Simulation summary

Crystal; Method; Remark; Result
SnSe, doped with 10^20.1 cm⁻³ Li, grown at 400 °C with anion share 1 and 10^−2.5 bar of hydrogen, annealed at 275 °C; VASP (PBEsol with hybrid band edges); -; "log10 hole carrier concentration (cm-3) 20.07; decimal logarithm of the compensation charge density in cm⁻³ 18.16; log₁₀ of the solubility C_sol in cm⁻³ 19.45; supersaturation in energy terms 0.201 eV"
Ge:Ga ([Ga] = 10^19.9 cm⁻³) grown at 800 °C; VASP (PBEsol with hybrid band edges); -; "log10 hole carrier concentration (cm-3) 19.90; decimal logarithm of the compensation charge density in cm⁻³ 12.46; log₁₀ of the solubility C_sol in cm⁻³ 20.58; supersaturation in energy terms -0.432 eV"
WS2 doped to 10^20.6 cm⁻³ with tantalum, grown at 1000 °C in 10^−3.5 bar of hydrogen with the anion chemical potential a fraction 0.8 of the way from the anion-poor to the anion-rich limit, and subsequently annealed at 425 °C; VASP (PBEsol); hydrogen from H2 or its compound with the anion, whichever gives it the lower chemical potential; "log10 hole carrier concentration (cm-3) 20.60; log₁₀ of the solubility C_sol in cm⁻³ 20.92; supersaturation in energy terms -0.249 eV"
4H polytype of SiC containing 10^17.2 Al dopant atoms/cm³ after 1400 °C growth in a 10^−1 bar hydrogen ambient with anion share 1 followed by annealing at 1200 °C; VASP (PBEsol with hybrid band edges); hydrogen from H2 or its compound with the anion, whichever gives it the lower chemical potential; "log10 hole carrier concentration (cm-3) 15.38; supersaturation in energy terms -1.13 eV"